Computed values

We ran RPBE on Hf at the coincidence-lattice interface between Cu(111) and Si-terminated 3C-SiC(111) (1 solute per 0.72 nm², 13:9 surface unit cell match, twist angle 13.9°, SiC strain -1.4% and -1.4%) (remark: not checked against measurements; an idealized interface, with no sites tried inside the SiC) and found that its ΔE$_{seg}$ for the most stable segregation site, bulk Cu substitutional reference (negative = attractive) is -0.90 eV.
When Pd located at the Σ5 (001) twist grain boundary of fcc Cu (one segregated atom for every 0.64 nm² of boundary) is calculated with RPBE (remark: the same calculation in r2SCAN missed its lab check), the ΔE$_{seg}$ for the most stable segregation site, bulk Cu substitutional reference (negative = attractive) is -0.23 eV.